The Mg_Al defect in Mo₃Al (space group Pm-3n, cubic) was studied in r2SCAN, where its q_Bader(Mg) equals 1.54 e, its magnetic moment on the Mg atom equals 0 Bohr magnetons, its trace of the relaxation volume tensor equals 2.1 Å^3 and its shortest magnesium-molybdenum distance equals 2.79 Å.
amorphous Ir₄₅Ta₅₅ with one Ir atom replaced by Mg (mean over sites) was studied in r2SCAN (remark: a learned potential made the glass), where its QTAIM charge of Mg equals 1.57 e, its Bader atomic volume of Mg equals 5.0 Å^3, its magnetic moment on Mg equals 0 Bohr magnetons and its d_min(Mg–X), X = any neighbouring atom equals 2.56 Å.
Vacancy-mediated migration of magnesium in IrAl (space group Pm-3m, cubic) (on Al's site, paired with a vacancy of Al) was studied in r2SCAN, where its net Bader charge of the Mg atom in the transition state equals 1.58 e, its local magnetic moment on Mg in the transition state equals 0 Bohr magnetons, its relaxation volume ΔV_rel at the transition state equals 1.5 Å^3 and its shortest Mg-Ir interatomic distance at the saddle point equals 2.37 Å.
Within r2SCAN, vacancy-mediated migration of magnesium in moly disilicide (space group I4/mmm, tetragonal) (on Si's site, paired with a vacancy of Si) is found to have a net Bader charge of the Mg atom in the transition state of 1.58 e, a local magnetic moment on Mg in the transition state of 0 Bohr magnetons, a relaxation volume ΔV_rel at the transition state of 4.6 Å^3, a shortest Mg-Si interatomic distance at the saddle point of 2.58 Å and a shortest Mg-Mo interatomic distance at the saddle point of 2.69 Å.
The Mg_Ga-V_As associate in ZB gallium monoarsenide (charge +2, atom: Mg with 3 As at 2.49 Å, part of the defect) was studied in r2SCAN, where its Mg Bader charge q (ground state) equals 1.50 e.
an added Mg atom in a-Ta₄₀W₃₅Si₂₅ (relaxed from the largest voids, mean over sites) was studied in r2SCAN (remark: a learned potential made the glass), where its Mg Bader charge in the transition state for the lowest-barrier migration hop equals 1.53 e, its atomic volume of Mg from Bader analysis, saddle point of the easiest hop equals 4.9 Å^3, its m_Mg at the transition state (TS) of the lowest-barrier hop equals 0 Bohr magnetons and its closest-atom distance from Mg at the transition state of the lowest-barrier diffusion hop equals 2.41 Å.
The Sc_Mg-V_O associate in magnesium monoxide (space group Fm-3m, cubic) (charge +1, atom: Mg with 5 O at 2.06 to 2.14 Å, 2.1 Å from the defect) was studied in r2SCAN, where its Mg Bader charge q (ground state) equals 1.63 e and its defect-induced change in the Bader charge on magnesium equals -0.04 e.
Within r2SCAN, the Mg_Si defect in niobium disilicide (space group P6₂22, hexagonal) is found to have a q_Bader(Mg) of 1.55 e, a magnetic moment on the Mg atom of 0 Bohr magnetons, a trace of the relaxation volume tensor of 6.3 Å^3, a shortest magnesium-silicon distance of 2.61 Å and a shortest magnesium-niobium distance of 2.71 Å.